Computed values

At the r2SCAN meta-GGA level, a (311)-oriented surface of full-Heusler Ru2TiGe shows a work function of 3.62 eV.

At the a fit to the RPA's screening (on r²SCAN's bands) level, RbKAgSeCl (space group Cmc21) shows an inverse range of the screening of 1.14 Å⁻¹.

At the r2SCAN meta-GGA level, a neutral N vacancy in HfSi2N4 (space group P-3m1) shows a change of the net moment by a vacancy of 0.00 μB.

According to r²SCAN+rVV10, lithium indium diselenide (space group I41/amd) has an energy of formation of -0.95 eV/atom.

At the r²SCAN+rVV10 level, La2PbSb3Se2 (space group C2/m) shows a net moment of 0.00 μB/atom.

At the r2SCAN meta-GGA level, a neutral O vacancy in La7Cu6RhO21 (space group R-3) (O-rich) shows a defect formation energy of 1.38 eV.

According to r2SCAN meta-GGA, a neutral Ge vacancy in GeTa2O6 (space group Cc) has a change of the net moment by a vacancy of 0.00 μB.

At the r2SCAN meta-GGA level, a (10-1)-oriented surface of Si9O4N7 (space group P21) shows a surface energy of 2.49 J/m2.

According to GGA-PBEsol, a (20-21)-oriented surface of Ta2WC3 (space group P63mc) has a surface energy of 3.22 J/m2.

According to HSE06 hybrid DFT, MnAlN2 (space group I-42d) has a calculated band gap of 0.64 eV.

According to r2SCAN meta-GGA, LiAlW2N4 (space group Pnnm) has a bulk modulus of 288 GPa.

According to r²SCAN+rVV10, zinc phosphorus trisulfide (space group C2/c) has a barrier to sliding of 0.95 meV/Å² and a barrier to sliding, at the harder gap if there are two of 0.95 meV/Å².

At the GGA-PBEsol level, CsCa8Ga9Ta2Si6TeO42 (space group C2) shows a net moment of 0.00 μB/atom.

At the r²SCAN+rVV10 level, the (01-15) surface of Y2Mg2NiCuBi4 (space group R3m) (no spin) shows a surface energy of 0.89 J/m2.

At the HSE06+D3 level, SbAsSe3 (space group P21/c) shows an energy of formation of -0.18 eV/atom.

According to G₀W₀@r²SCAN, Ba3Sn2(BO3)3Br (space group C2221) has a calculated band gap by G0W0 of 4.66 eV.

According to r²SCAN+rVV10, a neutral Cu vacancy in NaCuTe (space group P63/mmc) has a change of the net moment by a vacancy of 0.00 μB.

At the r2SCAN meta-GGA level, YThSi2 (space group Cmcm) shows a shear modulus of 63 GPa and a Young's modulus of 156 GPa.

According to HSE06 hybrid DFT, Zn5OF4 (space group I41/amd) has a calculated band gap of 1.56 eV.

According to r2SCAN meta-GGA, CsRbLa2Th2Ti2O12 (space group P1) has a flatness of the equilibrium shape of 1.07, a share of the equilibrium shape on its main form of face of 21 % and a sphericity of the equilibrium shape of 0.92.

At the r2SCAN meta-GGA level, the (110) surface of Nb6O (space group P42/mnm) shows a surface energy of 2.39 J/m2.

At the r2SCAN meta-GGA level, the (010) surface of NaTi4SiN3 (space group Cmcm) shows a surface energy of 0.25 J/m2.

According to r2SCAN meta-GGA, CaGa2Sb2 (space group R-3m) has a bulk modulus of 48 GPa.

According to r2SCAN meta-GGA, Nb8Si11As5 (space group Pmm2) has a density of 6.20 g/cm³, an energy above competing phases of 39 meV/atom, a cohesive energy of 5.45 eV/atom and a states at Fermi level of 0.24 per eV per atom.

At the HSE06 hybrid DFT level, pyrochlore yttrium dititanate shows a calculated band gap of 4.49 eV.

According to HSE06 hybrid DFT, Sr3La(CN2)2F5 (space group Cm) has a volume of 14.5 Å³/atom.

According to r2SCAN meta-GGA, ZrCuSb (space group F-43m) has an energy of formation of -0.20 eV/atom.

According to r²SCAN+rVV10, the (100) surface of Ru2GaP (space group P21) has a work function of 4.62 eV.

At the r2SCAN meta-GGA level, CaLaLuO2F4 (space group P3m1) shows a volume of 13.8 Å³/atom.

At the r2SCAN meta-GGA level, aluminum antimonide shows a net moment of 0.00 μB/atom.

At the r2SCAN meta-GGA level, a neutral Cu vacancy in CuAlSn2As4 (space group I-4) (Cu-rich) shows a defect formation energy of 0.78 eV.

According to r²SCAN+rVV10, Li3MgBeAl7Sb4Te8 (space group P1) has a net moment of 0.00 μB/atom.